Calculated properties

## tetragonal barium metatitanate in No. 99, (100) surface, tetragonal perovskite structure, 15.9 Å slab, relaxed in the 1×1 cell, cut between atomic planes 1.99 Å apart, with Ti and O outermost on one side and Ba and O on the other, on the side cut with Ba and O outermost, for the Ti atom 1.89 Å below the outermost atom
r²SCAN results
remark: in r2SCAN the structure is unstable, or nearly so, even before it's strained; may depend on the slab's thickness
vertical shift from the bulk lattice site (positive towards the vacuum): 0.05 Å
lateral displacement relative to the bulk-terminated position: 0.02 Å
Bader charge: 2.28 e
shortest Ti-O interatomic distance: 1.858 Å

## tetragonal silicon(IV) oxide in No. 92, (101) surface, α-cristobalite structure, 16.1 Å slab, relaxed in the 1×1 cell, cut between atomic planes 0.43 Å apart, with O outermost on both sides, for the outermost O atom
r²SCAN results
remark: may depend on the slab's thickness; the slab may have begun to change phase, so it may depend on the thickness; the clean faces are a reconstruction, which may need heat to form
vertical shift from the bulk lattice site (positive towards the vacuum): -0.45 Å
lateral displacement relative to the bulk-terminated position: 1.30 Å
Bader charge: -1.60 e
shortest O-Si interatomic distance: 1.668 Å

## SrO in Fm-3m, (210) surface, 16.2 Å slab, relaxed in the 1×1 cell, cut between atomic planes 1.15 Å apart, with Sr and O outermost on both sides, for the Sr atom 1.18 Å below the outermost atom
r²SCAN results
remark: may depend on the slab's thickness
vertical shift from the bulk lattice site (positive towards the vacuum): -0.10 Å
lateral displacement relative to the bulk-terminated position: 0.03 Å
Bader charge: 1.51 e
shortest Sr-O interatomic distance: 2.36 Å

## cubic carborundum in No. 216, (100) surface, 19.6 Å slab, relaxed (1×1) cell, cleaved between planes 1.09 Å apart, Si- and C-terminated faces, C atom 1.14 Å below the topmost atom of the C-terminated face
r²SCAN results
remark: may depend on the slab's thickness
vertical shift from the bulk lattice site (positive towards the vacuum): -0.83 Å
lateral displacement relative to the bulk-terminated position: 2.18 Å
Bader charge: -1.24 e
d_min(C-C): 1.343 Å

## hexagonal elemental magnesium in No. 194, (0001) surface, outermost Mg atom of a relaxed 1×1 slab, thickness 15.4 Å, interlayer spacing 2.57 Å at the cleavage plane
r²SCAN results
vertical shift from the bulk lattice site (positive towards the vacuum): 0.03 Å
lateral displacement relative to the bulk-terminated position: 0.00 Å
d_min(Mg-Mg): 3.175 Å

## BN in P63mc, (10-10) surface, wurtzite structure, 19.8 Å slab, relaxed in the 1×1 cell, cut between atomic planes 1.47 Å apart, with B and N outermost on both sides, for the N atom 2.17 Å below the outermost atom
r²SCAN results
vertical shift from the bulk lattice site (positive towards the vacuum): -0.01 Å
lateral displacement relative to the bulk-terminated position: 0.00 Å
Bader charge: -2.23 e
shortest N-B interatomic distance: 1.548 Å

## cubic cobalt metal in No. 225, [011]-oriented step edge on the (100) face, 10-fold coordinated Co atom (neighbors within 2.94 Å) on the stepped (7 1̄ 1) surface with 8.6 Å wide terraces and unreconstructed single-layer steps
PBEsol results
outward displacement from the bulk position normal to the vicinal surface: 0.04 Å
average bond length change relative to bulk: -0.3 %
centroid of the occupied d-projected DOS with respect to EF: -2.17 eV
atomic moment μat: 1.69 μB

## hexagonal tantalum(III) nitride in No. 189, (0001) surface, ε-phase structure, 17.5 Å slab, relaxed in the 1×1 cell, a cut that shares one atomic plane's atoms between the two sides, with N outermost on one side and Ta and N on the other, on the side cut with Ta and N outermost, for the Ta atom 1.25 Å below the outermost atom
r²SCAN results
remark: r2SCAN probably overstates the clean faces' magnetism
vertical shift from the bulk lattice site (positive towards the vacuum): 0.06 Å
lateral displacement relative to the bulk-terminated position: 0.01 Å
Bader charge: 1.76 e
shortest Ta-N interatomic distance: 2.017 Å
atomic moment μat: 0.00 μB

## cubic CuZn in No. 221, (111) surface, 16.9 Å slab, relaxed (1×1) cell, cleaved between planes 0.84 Å apart, Zn- and Cu-terminated faces, Cu atom 1.22 Å below the topmost atom of the Cu-terminated face
r²SCAN results
remark: may depend on the slab's thickness
vertical shift from the bulk lattice site (positive towards the vacuum): 0.18 Å
lateral displacement relative to the bulk-terminated position: 0.00 Å
Bader charge: -0.14 e
shortest Cu-Zn interatomic distance: 2.491 Å

## tetragonal zirconium trialuminide in No. 139, (100) surface, D023 structure, 16.0 Å slab, relaxed in the 1×1 cell, cut between atomic planes 2.00 Å apart, with Zr and Al outermost on both sides, for the Al atom 0.13 Å below the outermost atom
r²SCAN results
vertical shift from the bulk lattice site (positive towards the vacuum): 0.02 Å
lateral displacement relative to the bulk-terminated position: 0.04 Å
Bader charge: -0.12 e
shortest Al-Zr interatomic distance: 2.866 Å

## orthorhombic hafnium disilicide in No. 63, (110) surface, C49 structure, axes c < a < b, 17.7 Å slab, relaxed in the 1×1 cell, cut between atomic planes 0.70 Å apart, with Si outermost on both sides, on one of the slab's two faces, for the Hf atom 1.25 Å below the outermost atom
r²SCAN results
remark: r2SCAN probably overstates the clean faces' magnetism; may depend on the slab's thickness; the slab may have begun to change phase, so it may depend on the thickness
vertical shift from the bulk lattice site (positive towards the vacuum): -0.07 Å
lateral displacement relative to the bulk-terminated position: 0.01 Å
Bader charge: 1.28 e
shortest Hf-Si interatomic distance: 2.65 Å
atomic moment μat: 0.21 μB

## cubic iridium in No. 225, [11̄2]-oriented step edge on the (110) face, 8-fold coordinated Ir atom (neighbors within 3.25 Å) on the stepped (13 11 1̄) surface with 13.3 Å wide terraces and unreconstructed single-layer steps
PBEsol results
outward displacement from the bulk position normal to the vicinal surface: -0.09 Å
average bond length change relative to bulk: -1.7 %
centroid of the occupied d-projected DOS with respect to EF: -3.12 eV

## orthorhombic iridium monosilicide in No. 62, (001) surface, MnP structure type, b < a < c setting, 18.8 Å thick slab, 1×1 relaxation cell, cut across an interplanar spacing of 0.79 Å, both faces Si-terminated, for the Ir atom 1.23 Å beneath the outermost atom
r²SCAN results
remark: r2SCAN probably overstates the clean faces' magnetism
vertical shift from the bulk lattice site (positive towards the vacuum): 0.02 Å
lateral displacement relative to the bulk-terminated position: 0.03 Å
Bader charge: -1.02 e
shortest Ir-Si interatomic distance: 2.39 Å

## rhombohedral gallium sesquioxide in No. 167, (0001) surface, corundum-type, slab thickness 17.9 Å, 1×1 cell, relaxed, cut across a 0.60 Å interlayer spacing, Ga termination on both faces, for Ga at a depth of 1.34 Å from the outermost atom
r²SCAN results
vertical shift from the bulk lattice site (positive towards the vacuum): 0.20 Å
lateral displacement relative to the bulk-terminated position: 0.00 Å
Bader charge: 2.00 e
shortest Ga-O interatomic distance: 1.994 Å

## NiAl in Pm-3m, kink in the step along [1-11] on the (110) surface, unreconstructed, from the vicinal (10 7 -2) surface with kinks 11.6 Å apart and terraces 8.5 Å wide, the sort of kink that has 0.5 more Al atoms than the crystal and its terraces would have, mean over the Al atoms with 10 neighbours within 2.98 Å
PBEsol results
outward displacement from the bulk position normal to the vicinal surface: 0.08 Å
average bond length change relative to bulk: 0.6 %

## rhombohedral elemental antimony in No. 166, (0001) surface, A7 structure, 19.4 Å slab, relaxed in the 1×1 cell, cut between atomic planes 2.37 Å apart, for the Sb atom 1.50 Å below the outermost atom
r²SCAN results
vertical shift from the bulk lattice site (positive towards the vacuum): 0.02 Å
lateral displacement relative to the bulk-terminated position: 0.00 Å
Bader charge: 0.02 e
d_min(Sb-Sb): 2.923 Å

## AlN in P63mc, (0001) surface, wurtzite structure, 19.9 Å slab, relaxed in the 1×1 cell, cut between atomic planes 1.90 Å apart, with Al outermost on one side and N on the other, on the side cut with N outermost, for the N atom 2.33 Å below the outermost atom
r²SCAN results
remark: may depend on the slab's thickness
vertical shift from the bulk lattice site (positive towards the vacuum): -0.05 Å
lateral displacement relative to the bulk-terminated position: 0.00 Å
Bader charge: -2.37 e
shortest N-Al interatomic distance: 1.872 Å
atomic moment μat: 0.07 μB

## tetragonal vanadium trialuminide in No. 139, (110) surface, D0_22 structure, 15.9 Å slab relaxed in a 1×1 surface cell, cleaved between planes 1.32 Å apart, Al-terminated on one side and V+Al on the other, Al-terminated side, outermost Al atom
r²SCAN results
remark: r2SCAN probably overstates the clean faces' magnetism
vertical shift from the bulk lattice site (positive towards the vacuum): -0.05 Å
lateral displacement relative to the bulk-terminated position: 0.00 Å
Bader charge: -0.19 e
d_min(Al-Al): 2.596 Å
atomic moment μat: 0.00 μB

## rhombohedral lithium metaniobate in No. 161, (101̄0) surface, LiNbO3-type structure, 13.3 Å slab, relaxed in the 1×1 cell, cut between atomic planes 1.13 Å apart, with O outermost on both sides, on one of the slab's two faces, for the O atom 0.99 Å below the outermost atom
r²SCAN results
remark: a lower magnetic state may have been missed; a lower structure may be missing; may depend on the slab's thickness
vertical shift from the bulk lattice site (positive towards the vacuum): 0.16 Å
lateral displacement relative to the bulk-terminated position: 0.17 Å
Bader charge: -1.20 e
shortest O-Nb interatomic distance: 1.864 Å

## VSi2 in P6222, (0001) surface, C40 structure, 19.0 Å slab, relaxed in the 1×1 cell, cut between atomic planes 2.11 Å apart, with V and Si outermost on both sides, for the outermost Si atom
r²SCAN results
remark: r2SCAN probably overstates the clean faces' magnetism
vertical shift from the bulk lattice site (positive towards the vacuum): 0.05 Å
lateral displacement relative to the bulk-terminated position: 0.06 Å
Bader charge: -0.42 e
shortest Si-V interatomic distance: 2.509 Å
atomic moment μat: 0.02 μB

## tetragonal titanium(IV) oxide in No. 141, (110) surface, anatase structure, 16.0 Å slab, relaxed in the 1×1 cell, cut between atomic planes 1.34 Å apart, with Ti and O outermost on both sides, for the O atom 1.24 Å below the outermost atom
r²SCAN results
remark: may depend on the slab's thickness; the clean faces are a reconstruction, which may need heat to form
vertical shift from the bulk lattice site (positive towards the vacuum): -0.03 Å
lateral displacement relative to the bulk-terminated position: 0.39 Å
Bader charge: -1.20 e
shortest O-Ti interatomic distance: 1.858 Å

## cubic CuBe in No. 221, (100) surface, relaxed 1×1 slab with Cu and Be terminations, thickness 16.0 Å, interlayer spacing at the cut 1.34 Å, outermost Cu of the Cu-terminated surface
r²SCAN results
vertical shift from the bulk lattice site (positive towards the vacuum): -0.05 Å
lateral displacement relative to the bulk-terminated position: 0.00 Å
Bader charge: -0.75 e
shortest Cu-Be interatomic distance: 2.283 Å

## cubic nickel disilicide in No. 225, (100) surface, fluorite-type structure, 16.2 Å slab relaxed in the 1×1 cell, cleaved between atomic planes 1.35 Å apart, Si-terminated face (opposite face Ni-terminated), Ni atom 1.51 Å below the outermost atom
r²SCAN results
vertical shift from the bulk lattice site (positive towards the vacuum): -0.13 Å
lateral displacement relative to the bulk-terminated position: 0.00 Å
Bader charge: -0.97 e
shortest Ni-Si interatomic distance: 2.271 Å

## cubic aluminium in No. 225, kink on the close-packed B-type step (triangular microfacet) on the (111) surface, unreconstructed kinked (13 15 7) surface with 8.2 Å terraces and a kink every 9.9 Å, mean over Al sites with CN = 11 (r_cut = 3.41 Å)
PBEsol results
outward displacement from the bulk position normal to the vicinal surface: 0.08 Å
average bond length change relative to bulk: 0.2 %